Calculated properties

With r2SCAN+rVV10, we obtain for Mo3WS6Se2 (Pm) (remark: doubtful: it includes the strain energy of another functional's geometry) a formation energy of -1.0 eV per atom.
Calculations on FeBrCl (P4/nmm) with SCAN (remark: doubtful: it includes the strain energy of another functional's geometry) yield a formation energy of -0.5 eV per atom.
With GGA-PBEsol, we obtain for GeY2O4 (I4/mmm) a formation energy of -2.3 eV per atom.
With DFT-LDA, we obtain for Hg6STe5 (P-4m2) (remark: doubtful: it includes the strain energy of another functional's geometry) a formation energy of -0.2 eV per atom.
With SevenNet-0 (machine-learned potential), we obtain for Mg2SnSiAs4 (I-4) a formation energy of -0.3 eV per atom.
With GGA-PBEsol, we obtain for CuLi2P (Fm-3m) a formation energy of -0.3 eV per atom.
With SevenNet-l3i5 (machine-learned potential), we obtain for MoWS4 (P-6m2) (remark: doubtful: it includes the strain energy of another functional's geometry) a formation energy of -0.9 eV per atom.
Measurements on SiC (phase not stated) find a formation enthalpy of -65.3 kJ/mol (298 K, marked uncertain). Calculations on wurtzite SiC with r²SCAN yield a formation energy of -0.4 eV per atom.
Calculations on Ga3CoEu3Dy5 (P63mc) with PBE+U yield a formation energy of -0.2 eV per atom.
With GGA-PBEsol, we obtain for Zn3CdS4 (Pm) a formation energy of -0.7 eV per atom.
Calculations on Pb2BiTaO6 (P4/mmm) with DFT-LDA (remark: doubtful: it includes the strain energy of another functional's geometry) yield a formation energy of -1.8 eV per atom.
With GGA-PBEsol, we obtain for SnCsI2Br (Imma) (C2/m order) a formation energy of -1.2 eV per atom.